compound; symmetry; system; method; remark; A(⁹¹Zr) principal value (smallest in magnitude) [MHz]; A(⁹¹Zr) principal value (middle in magnitude) [MHz]; zirconium-91 principal hyperfine coupling (largest in magnitude) [MHz]
baddeleyite (zirconia); -; Sn_Zr center, charge -1, spin 1/2, about C1 symmetry, nucleus: Zr with 7 O at 2.07 to 2.27 Å, 3.52 Å from the atom with the most spin; HSE06; "this charge is never the stable one; the isotropic part is numerically unsure by about 3 MHz; the isotropic part lacks core polarization"; 3.44; 3.96; 4.66
HZO; Pc, #7; Ti_Hf–F_O pair, polar orthorhombic phase, Hf and Zr in alternate (001) planes, charge -1, spin 1, on the O site with 2 Hf and 1 Zr at a mean 2.11 Å, about C1 symmetry, nucleus: Zr with 7 O at 2.05 to 2.26 Å, 3.89 Å from the atom with the most spin; HSE06; "hardly checked against measurements for such a metal; the isotropic part is numerically unsure by about 3 MHz; the isotropic part lacks core polarization"; -0.66; -0.75; -1.43
wurtzite AlN; P63mc; Sc on Al's site next to Zr on Al's site, charge 0, spin 1/2, about C1 symmetry, nucleus: Zr with 4 N at 2.04 to 2.12 Å, part of the defect and with the most spin; HSE06; "hardly checked against measurements for such a metal; much of the isotropic part may be the PAW potential's error; the isotropic part is numerically unsure by about 3 MHz; the orbital term is left out, and may be large; the isotropic part lacks core polarization"; -3.44; -17.7; -89.8